DFT results

A surface O atom (bonded to Hf, and to C of the adsorbate; 0.7 Å above the adsorbate-free surface's top heavy atom) beside reacted hexafluoroacetylacetone (enol) (split into C5HF6O2 (on Hf and O) and H (on O)) on clean monoclinic HfO2(001) surface (coverage 0.95 per nm²) was studied in r2SCAN ΔSCF on r2SCAN+rVV10 geometries (remark: its lab check passed, but had no case like this; the surface is metastable, as it has a lower form; other products may be lower), where its O 1s BE (vs. E_vac of the adsorbate-free surface, one-point calibration to experiment) equals 536.73 eV, its oxygen 1s core-electron binding energy shift (ΔCEBE) from the same level in the substrate equals 0.69 eV, its O 1s CLS in the initial-state approximation, relative to the substrate peak equals 0.00 eV and its O 1s final-state shift vs. the substrate line equals 0.69 eV. Within r2SCAN ΔSCF on r2SCAN+rVV10 geometries, an O atom (bonded to C, and to Ti of the surface; one of 2 alike) of intact adsorbed RuCpEt(CO)2 on bare TiN(100) (coverage 0.86 per nm²) (remark: its lab check passed, but had no case like this) is found to have an EB(O 1s) (EF = 0, calibrated to one experimental line) of 532.14 eV.